formula; symmetry; method; density [g/cm³]; energy above competing phases [meV/atom]; cohesive energy [eV/atom]; experimental value
LiAlO2 (lithium metaaluminate); P41212; r2SCAN; 2.63; 11; 5.67; density 2.55 g/cm³ (γ)